| compound | system | theory | remark | energy of the transition state less that on the clean surface, both relative to the gas [eV] |
|---|---|---|---|---|
| SiH2I2* → SiHI2* + H* on the Si-terminated CoSi2(111) surface with 3.4 acac/nm² preadsorbed | 1.49 nm² cell, acac: acetylacetonate | r2SCAN+rVV10//rev-vdW-DF2 | the same calculation in rev-vdW-DF2 missed its lab check on clean surfaces' barriers; the layer has a lower arrangement that the search missed; the surface itself rearranges; counts from the reactant's rearranged layer; the top may be too high, as its layer is in a higher form than the reactant's; the clean surface's cell may differ in width; the clean surface's value is doubtful | 2.13 |
| *CF3CHO → *CF3CO + *H on Ir(111) predosed with iodine to 2.9 atoms nm⁻² | 1.03 nm² surface supercell | optB88-vdW//rev-vdW-DF2 | the same calculation in rev-vdW-DF2 missed its lab check on clean surfaces' barriers; only an estimate, as no saddle converged; the clean surface's value is doubtful | -0.14 |
| the reaction Ni(CH2CHCH2)(Cp)* → Ni(CH2CHCH2)* + (Cp)* on Ni-terminated δ-Ni2Si(100) (axes b < a < c) precovered with 13.4 Si per nm² | 1.05 nm² cell | optB88-vdW//rev-vdW-DF2 | the same calculation in rev-vdW-DF2 missed its lab check on clean surfaces' barriers; DFT didn't follow the whole path; it binds differently on the clean surface | 1.00 |
| the reaction Ru(C2H5)Cp(CO)2* → Ru(C2H5)(CO)2* + (Cp)* on Ru(10-15) precovered with 8.9 NH per nm² | 1.69 nm² cell | r2SCAN+rVV10//rev-vdW-DF2 | the same calculation in rev-vdW-DF2 missed its lab check on clean surfaces' barriers; the barrier may be too high, as the path starts above the reactants' lowest state; only an estimate, as no saddle converged; it binds differently on the clean surface; the clean surface's value is doubtful | 4.13 |
| the reaction CH3CH2OH* → CH3CH2O* + H* on Rh(111) precovered with 1.3 hfac per nm² | 1.57 nm² cell, hfac: hexafluoroacetylacetonate | r2SCAN+rVV10//rev-vdW-DF2 | the same calculation in rev-vdW-DF2 missed its lab check on clean surfaces' barriers; the slab's lower magnetic state isn't used; the clean surface's cell may differ in width | -0.15 |
| the reaction SiH3CH3* → SiH2CH3* + H* on Si-terminated C54-TiSi2(111) precovered with 15.4 F per nm² | 1.36 nm² cell | r2SCAN+rVV10//rev-vdW-DF2 | the same calculation in rev-vdW-DF2 missed its lab check on clean surfaces' barriers; the layer has a lower arrangement that the search missed; the surface itself rearranges; counts from the reactant's rearranged layer; the top may be too high, as its layer is in a higher form than the reactant's; may include a further rebuilding of the surface; it binds differently on the clean surface; the clean surface's value is doubtful | 2.29 |
| the reaction Ni(CH2CHCH2)2* → Ni(CH2CHCH2)(CH2CHCH)* + H* on Al/Ni-terminated NiAl(110) precovered with 22.4 Ni per nm² | 0.94 nm² cell | rev-vdW-DF2 | this method missed its lab check on clean surfaces' barriers; the surface itself rearranges; it binds differently on the clean surface | -2.14 |
| reaction Ta(N(CH3)2)2* → Ta(N(CH3)2)* + N(CH3)2* on Al-terminated Al3Ta(110) precovered with 17.2 Al per nm² | 1.4 nm² surface supercell | rev-vdW-DF2 | this method missed its lab check on clean surfaces' barriers; a lower path, on which other bonds change too, may exist; the clean surface was searched harder than the layer | 0.04 |
| the reaction MoH2Cp2* → MoH2(Cp)* + (Cp)* on Si-terminated tetragonal MoSi2(112) precovered with 19.4 Mo per nm² | 1.65 nm² cell | rev-vdW-DF2 | this method missed its lab check on clean surfaces' barriers; the surface itself rearranges; the clean surface's value is doubtful; DFT didn't follow the whole path | -3.84 |
| Ni(CH2CHCH2)2(ad) → Ni(CH2CHCH2)(CH2CHCH)(ad) + H(ad) on Ni/Si-terminated NiSi(111) precovered with CH2CHCH2 at 1.7 × 10¹⁴ cm⁻² | 1.16 nm² surface supercell | RPBE//rev-vdW-DF2 | the layer rearranges into a higher form than its reference, and a lower one may exist; it binds differently on the clean surface | 0.91 |
| decomposition of Al(C2H5)3* to Al(C2H5)2* + C2H5* on Cp-covered Al/Sc-terminated Al3Sc(111) at 2.5 Cp/nm² | 2.03 nm² surface supercell | rev-vdW-DF2 | this method missed its lab check on clean surfaces' barriers; the clean surface's cell may differ in width | 0.52 |
| CH3C(O)CHC(CH2)O* → CH3C(O)CHCCH2* + O* on Si-terminated IrSi(011) (b < a < c) with 15.3 Si nm⁻² preadsorbed | 1.57 nm² surface supercell | RPBE//rev-vdW-DF2 | the barrier may be too high, as the path starts above the reactants' lowest state; the surface itself rearranges; the layer is metastable | -0.11 |